DFT results

| formula | case | functional | remark | result |
|---|---|---|---|---|
| silicon-rich amorphous SiN:H network in which H makes up 13% of the atoms (Si₅₂N₅₆H₁₆ cell) | reaction Si-N + HCl → Si-Cl + H-N of one molecule with one Si-N bond, final state of the reaction at one typical site: 1.71 Å bond, attacked Si with 4 N neighbors, leaving N with 3 Si neighbors, angles to the bond 105° and 117° | r²SCAN+rVV10 | the glass is a bond-switching model; the attacked bond doesn't fully break | Bader charge of the attacked Si 3.05 e; Bader charge of the leaving N -2.02 e; Bader charge of the molecule's Cl -0.75 e; Bader charge of the transferred H 0.46 e |
| amorphous Si₄₀C₄₄H₆₀ (SiC:H, [H] = 42 at.%) | reaction Si-Si + H2S → Si-SH + H-Si of one molecule with one Si-Si bond, at one 2.4 Å bond picked for a low transition state, with the attacked Si bonded to 3 C and 1 Si, and the leaving Si to 3 C and 1 Si at angles of 96°, 101° and 118° to the bond, with the molecule beside it, before it reacts | r²SCAN+rVV10 | the glass is a bond-switching model | Bader charge of the attacked Si 2.11 e; Bader charge of the leaving Si 2.01 e; Bader charge of the molecule's S 0.00 e; Bader charge of the transferred H 0.00 e |